Computed values

B4SbP3 (space group P-43m) by PET-OMat-S (machine-learned potential) => volume 13 Å³/atom
RuCo3GeSi3 (space group R3) by r2SCAN meta-GGA => net magnetic moment 0.2 μB/atom
antiperovskite Fe3NiN, at a pressure of 3 GPa by GGA-PBEsol => density of states at the Fermi level 1.361 states/eV per atom, spin polarisation near the Fermi level -39.21 %, largest spin moment on one atom 1.910 μB
TiHf2NbSi4 (space group Pmmm) by MACE-MPA-0 (machine-learned potential) => lowest optical phonon at the zone centre (negative if imaginary) -88.72 cm⁻¹
2H-TaS2 (space group P6_3/mmc) by DFT-LDA => lowest optical phonon at the zone centre (negative if imaginary) 35.66 cm⁻¹
In3NAs2 (space group Imm2), under biaxial strain of +3% in the (001) plane by WC => volume 24 Å³/atom
Hf3MoSi4 (space group Pm) by MACE-MPA-0 (machine-learned potential) (remark: without LO-TO splitting) => highest zone-center phonon frequency 367 cm-1
GeTeO4 (space group Cmmm), at a pressure of 10 GPa by PBE+SOC => hole mass (harmonic mean over directions) 0.569 m_e
GeSn2N4 (space group P2_1/m) by r2SCAN meta-GGA => calculated band gap 1.0 eV
InGa2Sb2As (space group I-4m2) by PET-OMAD-S (machine-learned potential) => formation energy -0.1 eV/atom
HfTi3Si4 (space group Pmc2_1) by DFT-LDA => density of states within about 0.4 eV of the Fermi level 0.401 states/eV per atom
P, sheet, -0.8% biaxial strain in its plane by GGA-PBE => calculated band gap 0.8 eV
SrPbTi2O6 (space group P4/mmm), under biaxial strain of +0.5% in the (001) plane by MACE-MPA-0 (machine-learned potential) => energy relative to the unstrained cell 0.618 meV/atom, mean in-plane stress, positive in tension 1.579 GPa
double perovskite Ba2CaOsO6, under biaxial strain of +1.5% in the (111) plane by GGA-PBEsol => density of states within about 0.2 eV of the Fermi level 0.507 states/eV per atom, spin polarisation near the Fermi level 67.59 %, largest spin moment on one atom 1.134 μB, energy relative to the unstrained cell 3.695 meV/atom, mean in-plane stress, positive in tension 2.894 GPa
CSi3 (space group R3m), under biaxial strain of -2.4% in the (0001) plane by optB86b-vdW => density of states within about 0.2 eV of the Fermi level 0.218 states/eV per atom, mean Fermi velocity 7.743 10⁵ m/s
PdNi7Ge4Si4 (space group Pm), +1.6% axial strain in the [001] direction by r2SCAN meta-GGA => volume 13 Å³/atom